Computed values

formula; system; method; lowest Hf–O(carboxyl) Wiberg bond index; largest Wiberg index of the Hf–O bonds to carboxyl donor atoms; Wiberg bond order of the Hf–hydroxide bond
aqueous [Hf(C3H2O4)2(OH)2]²⁻; "octahedral, singlet, ligand bound by 4 carboxyl O; ligand, in any protonation state: malonate"; ωB97M-V/SMD//B3LYP-D4 with no outer waters; 0.45; 0.52; 0.83